Computed values

crystal & symmetry & system & method & remark & result & expt. \\
\hline
ZrAu$_2$Al & P6$_3$/mmc, No. 194 & - & HSE & - & enthalpy of formation -0.60 eV per atom & - \\
Cs$_4$Cu$_3$Ag & Pmm2, No. 25 & (001) biaxial strain, ε = +1% & r2SCAN+D3(BJ)-ATM & - & mean atomic volume 38.8 Å³ per atom & - \\
Pt$_2$Ag$_3$ & Immm, No. 71 & - & r²SCAN & - & lowest optical phonon frequency at Γ (imaginary shown as negative) 49.21 1/cm & - \\
MnAlF5 & Immm & +2.4% biaxial strain in the (100) plane, other dimensions held & mTASK & - & maximum local spin moment 4.768 μ_B & unstrained MnAlF5 (phase not stated): ordered moment 4.05 μB (for Mn, 1.2 K) \\
Tl$_2$Na$_2$TiTe$_4$ & C222, No. 21 & constrained to the Cs$_2$Na$_2$TiTe$_4$ lattice & GGA-PBEsol & without LO-TO splitting & ω$_{max}$(Γ) 285 1/cm & - \\
Cs$_4$Au$_2$PBi & Amm2, No. 38 & - & GGA-PBEsol & doubtful & low-frequency dielectric constant 14.9 & - \\
MgGd$_3$O & Pm$\bar{3}$m, No. 221 & - & r²SCAN & not the ground state & D(E) averaged from about 0.2 eV below to about 0.2 eV above E$_F$ 0.798 states/eV per atom; spin polarisation near the Fermi level -22.14 %; modulus of rigidity (Hill average) 33.10 GPa; Young's modulus (Voigt–Reuss–Hill average) 85.02 GPa; c$_{11}$ 100.2 GPa; c$_{12}$ 48.48 GPa & - \\
WNi$_2$ & Immm, No. 71 & - & r²SCAN & without LO-TO splitting & ω$_{max}$(Γ) 266 1/cm & - \\
AgCuAl$_6$ & Fm$\bar{3}$m, No. 225 & - & r²SCAN & - & mean atomic volume 15.6 Å³ per atom & - \\
HfZr$_2$N & C2, No. 5 & uniaxial [100] strain of -0.5% & HSE & - & D(E) averaged from about 0.2 eV below to about 0.2 eV above E$_F$ 0.232 states/eV per atom; E$_{strained}$ − E$_{unstrained}$ 0.286 meV per atom; σ$_{uniaxial}$ (tensile > 0) -0.993 GPa & - \\
Cs3TlIn2O6 & C2/m & - & DFT-LDA & - & electron band mass 0.29 m_0 & - \\
ZnSnF$_6$ (zinc hexafluorostannate) & P312, No. 149 & - & r²SCAN & - & volumetric mass density 4.882 g/cm³; average distance from each atom to its closest neighbor 1.984 angstrom; length of lattice vector a 4.969 angstrom; c lattice constant 4.742 angstrom; average distance from the Zn site to its 6 nearest neighbors 2.027 angstrom & - \\